Calculated properties

At the ωB97M-V//ωB97X-D3(BJ) level, the gas-phase dissociation WOCl4(thf)⁺ → WOCl4⁺ + THF (thf: tetrahydrofuran) (remark: not checked against measurements) shows a dissociation energy at 0 K of 1.75 eV.

At the ωB97M-V//ωB97X-D3(BJ) level, the gas-phase dissociation PH(NEtMe)2⁺ → PH(NEtMe)⁺ + NEtMe (remark: not checked against measurements) shows a dissociation energy at 0 K of 2.14 eV.

At the ωB97M-V//ωB97X-D3(BJ) level, the gas-phase dissociation CrO2(OH)(OiPr)⁺ → CrO(OH)(OiPr)⁺ + O (remark: not checked against measurements; the double hybrid and the other functionals disagree; the ion is at best metastable) shows a dissociation energy at 0 K of 2.82 eV.

At the ωB97M-V//ωB97X-D3(BJ) level, the gas-phase dissociation LaCl3(py)⁺ → LaCl3⁺ + pyridine (py: pyridine) (remark: not checked against measurements) shows a dissociation energy at 0 K of 2.10 eV.

According to ωB97M-V//ωB97X-D3(BJ), the gas-phase reaction SbCl2(NiPr2)⁻ → SbCl(NiPr2) + Cl⁻ (remark: not checked against measurements) has a dissociation energy at 0 K of 1.33 eV.

According to ωB97M-V//ωB97X-D3(BJ), the gas-phase dissociation NbCl5(NMe3)⁻ → NbCl4(NMe3)⁻ + Cl (remark: not checked against measurements; far from the other functionals) has a dissociation energy at 0 K of 3.34 eV.

According to ωB97M-V//ωB97X-D3(BJ), the gas-phase dissociation Cr(CO)4(NMe3)⁻ → Cr(CO)3(NMe3)⁻ + CO (remark: not checked against measurements; the double hybrid and the other functionals disagree) has a dissociation energy at 0 K of 1.94 eV.

According to ωB97M-V//ωB97X-D3(BJ), the gas-phase dissociation YCl3(thf)⁺ → YCl2(thf)⁺ + Cl (thf: tetrahydrofuran) (remark: not checked against measurements) has a dissociation energy at 0 K of 1.24 eV.